calcium copper iridium oxide (Ca2CuIrO6) (space group C2/m) by r2SCAN+U -> nearest neighbours (Ir–O) 1.90 Å, nearest neighbours (Cu–O) 1.95 Å, nearest neighbours (Ca–O) 2.27 Å